Computed values

We ran MACE-MPA-0 (machine-learned potential) on Eu3SnSeTe3 (R3m, no. 160) and found that its B_0 is 39 GPa.
We ran PET-OMAD-S (machine-learned potential) on In2Al5P6As (R3m, no. 160) and found that its elastic stiffness constant C44 is 31.65 GPa, its ν_H is 0.291, its empirical-model Hv is 5.491 GPa, its longitudinal wave velocity of the polycrystalline aggregate is 6.071 km/s, its v_t (polycrystal) is 3.295 km/s and its θ_D from elastic constants is 389.8 K.
When RbMg4Sb3 (P4/mmm) is calculated with PBEsol+D3(BJ) (remark: doubtful: it includes the strain energy of another functional's geometry), the formation energy per atom is -0.4 eV per atom.
When B2 NiTi (Pm-3m) is calculated with MACE-MPA-0 (machine-learned potential), the B_0 is 139 GPa. In experiments on NiTi (Pm-3m), the bulk modulus is 140 GPa (B2).